Calculated properties

According to r²SCAN+rVV10, Au3SeF (space group #160) has a density of 11.10 g/cm³, an energy above competing phases of 265 meV/atom and a cohesive energy of 3.23 eV/atom.